First-principles data

compound & case & method & remark & result \\
\hline
amorphous Si$_3$N$_4$ surface with 4.3 NH$_2$ nm⁻² and 4.3 NH nm⁻² & HfCl4 adsorbed on a full inhibitor layer of 1,2-ethanedithiol (bound by ethanedithiol + NH2* → C2H5S2* + NH3; 3.4 per nm²), 1.16 nm² supercell, gas pressure 10 Pa & transition-state theory on r2SCAN+rVV10 & not checked against measurements; one patch of a glass that a learned potential made; the reference layer relaxed to a lower form; the slab has a lower form; with estimated vibrations & common logarithm of the fraction of sites occupied by the intact molecule at equilibrium at 250 °C, disregarding reactions -2.0 \\
hydroxylated m-ZrO$_2$(-111), bridging OH coverage 4.5 nm⁻² & bis(ethylcyclopentadienyl)ruthenium adsorbed on a full inhibitor layer of acetic acid (bound by AcOH + OH* → C2H3O2* + H2O; 4.5 per nm²), 1.33 nm² supercell, gas pressure 10 Pa & transition-state theory on optB88-vdW//r2SCAN+rVV10 & not checked against measurements; with estimated vibrations & common logarithm of the fraction of sites occupied by the intact molecule at equilibrium at 250 °C, disregarding reactions -4.2 \\
a-Al$_2$O$_3$ with a surface OH coverage of 7.2 per nm² & benzaldehyde adsorbed, 1.11 nm² supercell, gas pressure 10 Pa & transition-state theory on HSE06-D3(BJ)//r2SCAN+rVV10 & not checked against measurements; one patch of a glass that a learned potential made; the slab has a lower form & common logarithm of the fraction of sites occupied by the intact molecule at equilibrium at 250 °C, disregarding reactions -3.1 \\
bare W(110) & MoF6 adsorbed on a full inhibitor layer of acetylacetone (enol) (bound by Hacac → C5H7O2* + ½ H2; 2.7 per nm²), less one molecule per cell,, 1.48 nm² cell, gas at 10 Pa & transition-state theory on r2SCAN+rVV10 & not checked against measurements; with estimated vibrations & common logarithm of the fraction of sites occupied by the intact molecule at equilibrium at 400 °C, disregarding reactions 0.0 \\
bare Mo(110) & bis(tert-butylimido)bis(dimethylamido)molybdenum adsorbed on a full inhibitor layer of bis(dimethylamino)dimethylsilane (bound by SiMe2(NMe2)2 → SiC6H17N2* + ½ H2; 2.0 per nm²), less one molecule per cell,, 1.54 nm² cell, gas at 10 Pa & transition-state theory on r2SCAN+rVV10 & not checked against measurements; the inhibitors move aside, over an unknown barrier; with estimated vibrations & common logarithm of the fraction of sites occupied by the intact molecule at equilibrium at 250 °C, disregarding reactions -3.8 \\
model native oxide of Mo: a-MoO$_3$, 4.1 OH nm⁻² & H2O adsorbed on a full inhibitor layer of (dimethylamino)trimethylsilane (bound by SiMe3(NMe2) + H* → SiC3H9* + C2H7N; 2.7 per nm²), 1.46 nm² supercell, gas pressure 10 Pa & transition-state theory on HSE06-D3(BJ)//r2SCAN+rVV10 & r2SCAN+rVV10 missed its lab check on layers' densities and losses; one patch of a glass that a learned potential made & common logarithm of the fraction of sites occupied by the intact molecule at equilibrium at 250 °C, disregarding reactions -9.3 \\
bare Ru(0001) & tricarbonyl(trimethylenemethane)ruthenium adsorbed on a full inhibitor layer of hexanethiol (bound by HexSH → C6H13S* + ½ H2; 5.7 per nm²), less one molecule per cell,, 1.57 nm² cell, gas at 10 Pa & transition-state theory on r2SCAN+rVV10 & not checked against measurements; with estimated vibrations & common logarithm of the fraction of sites occupied by the intact molecule at equilibrium at 250 °C, disregarding reactions -8.8 \\
a-Ta$_2$O$_5$ with a surface OH coverage of 4.7 per nm² & H2O adsorbed on a full inhibitor layer of bis(dimethylamino)dimethylsilane (bound by SiMe2(NMe2)2 + H* → SiC4H12N* + C2H7N; 3.1 per nm²), 1.27 nm² supercell, gas pressure 10 Pa & transition-state theory on rev-vdW-DF2//r2SCAN+rVV10 & r2SCAN+rVV10 missed its lab check on layers' densities and losses; one patch of a glass that a learned potential made; the slab has a lower form & common logarithm of the fraction of sites occupied by the intact molecule at equilibrium at 250 °C, disregarding reactions -7.0 \\
a-SiO$_2$ with a surface OH coverage of 4.1 per nm² & RuO4 adsorbed on a full inhibitor layer of methanesulfonic acid (bound by MeSO3H + OH* → CH3SO3* + H2O; 3.4 per nm²), less one molecule per cell,, 1.45 nm² supercell, gas pressure 10 Pa & transition-state theory on rev-vdW-DF2//r2SCAN+rVV10 & not checked against measurements; one patch of a glass that a learned potential made; the slab has a lower form; with estimated vibrations & common logarithm of the fraction of sites occupied by the intact molecule at equilibrium at 250 °C, disregarding reactions -7.6 \\
bare Cu(111) surface & isopropoxodimethylaluminium adsorbed, 0.88 nm² supercell, gas pressure 10 Pa & transition-state theory on rev-vdW-DF2//r2SCAN+rVV10 & this method missed its lab check on desorption & common logarithm of the fraction of sites occupied by the intact molecule at equilibrium at 250 °C, disregarding reactions -3.5 \\
a-HfO$_2$ with a surface OH coverage of 6.7 per nm² & HfCl4 adsorbed on a full inhibitor layer of acetic acid (bound by AcOH + OH* → C2H3O2* + H2O; 6.7 per nm²), 1.19 nm² supercell, gas pressure 10 Pa & transition-state theory on ωB97M-V//r2SCAN+rVV10 & not checked against measurements; one patch of a glass that a learned potential made; with estimated vibrations & common logarithm of the fraction of sites occupied by the intact molecule at equilibrium at 250 °C, disregarding reactions -0.1 \\
amorphous WO$_3$ surface bearing 4.1 OH groups per square nanometer, a model of the native oxide on W metal & MoCl5 adsorbed on a full inhibitor layer of (dimethylamino)trimethylsilane (bound by SiMe3(NMe2) + H* → SiC3H9* + C2H7N; 2.7 per nm²), less one molecule per cell,, 1.46 nm² supercell, gas pressure 10 Pa & transition-state theory on optB88-vdW//r2SCAN+rVV10 & not checked against measurements; one patch of a glass that a learned potential made; with estimated vibrations & common logarithm of the fraction of sites occupied by the intact molecule at equilibrium at 400 °C, disregarding reactions -6.5 \\